Computed values

r²SCAN, of the electrons alone, at long wavelengths predicts that PoTe2O6 in P21/c has an optical anisotropy Δn of 0.386 and a RI of 2.503.
DFT-r2SCAN gives HfLiRbSe₃ in Cmcm a theoretical direct band gap of 1.56 eV.